First-principles data

crystal, system, method, remark, gas-phase electronic energy term in the Gibbs free energy barrier ΔG‡ at 25 °C [kJ/mol], "ΔΔG‡_solv (continuum model, 25 °C) [kJ/mol]", zero-point component ΔE_ZPE of the Gibbs activation energy at 25 °C [kJ/mol], ΔH_therm contribution to ΔG‡(25 °C) [kJ/mol], −TΔS‡ at 25 °C [kJ/mol]
aqueous reaction of water with the InP model cluster In(OH)2(H2O)-PH2 that breaks the In–P bond, "1 further explicit water, in pure water, hydrolysis", ωB97M-V/SMD//B3LYP-D4, "this method missed its lab check; the metal has fewer neighbors than in many solids, so may react far more easily than its film; the metal may hold too few waters; ωB97M-V's barriers on metals are below measured ones", 41.5, 21.4, -4.6, -5.1, 45.7
the aqueous cleavage of the Si-O bond of Si(OSiH3)2(CH3)-OSiH3 (a cluster model of a low-k organosilicate) by HF with H3PO4, "3 further explicit waters, etchant at 1 mol/L, its parts already together, associative path", ωB97M-V/SMD//B3LYP-D4, this method missed its lab check, -33.3, 37.0, 10.0, -1.9, 62.6
aqueous cleavage of the Si-O bond of Si(OH)3-OPO(OH)2 (a cluster model of phosphosilicate glass) by F⁻, "associative attack at 1 molar etchant, with 3 more water molecules included explicitly", ωB97M-V/SMD//B3LYP-D4, this method missed its lab check, -29.8, 54.4, 2.0, -1.3, 3.2
the aqueous cleavage of the Si-Si bond of Si(GeH3)2(OH)-SiH3 (a cluster model of SiGe) by HF, "3 further explicit waters, etchant at 1 mol/L, associative path", ωB97M-V/SMD//B3LYP-D4, this method missed its lab check, 84.6, -46.0, 4.2, 0.3, 51.0